DFT results

TASK predicts that substitutional N on the Si site near the Si(001) surface covered with SiO2 (1.4 Å into the Si from interface 2, at a site bonded to 4 Si) (remark: one site in one model; one charge is only metastable; the same calculation in HSE06 missed its lab check) has an E(+1/0) − E_V, with E_V of Si of -0.07 eV.
TASK predicts that a regular Si-Si bond with added Cl near the interface of Si4O5N2 on Si(001) (1.0 Å into the Si from interface 1) (remark: one site in one model; one charge is only metastable; the passivant doesn't stay bonded at the defect; the defect moves or rebonds away from this site; its rebonding leaves an atom further out short of a bond; the same calculation in HSE06 missed its lab check) has an E(0/-1) − E_V, with E_V of Si of -0.04 eV.